Simulation summary

MoC (P-6m2), Sn migration by the vacancy mechanism, on Mo's site, paired with a vacancy of Mo by optB86b-vdW on r2SCAN geometries (remark: not checked against measurements; the host rearranges differently round the pair and the lone vacancy) => solute–vacancy binding energy (positive = attractive) 1.09 eV
C1 W1 (P6̄m2), Re diffusion via vacancies, W-site substitutional–vacancy pair, vacancy also on the W site by optB86b-vdW on r2SCAN geometries (remark: not checked against measurements) => solute–vacancy binding energy (positive = attractive) 0.14 eV
C1 Mo2 (Pbcn), Bi diffusion via vacancies, on the Mo site, paired with a V_Mo, axes a < c < b by optB86b-vdW on r2SCAN geometries (remark: not checked against measurements; the host rearranges differently round the pair and the lone vacancy) => solute–vacancy binding energy (positive = attractive) 2.77 eV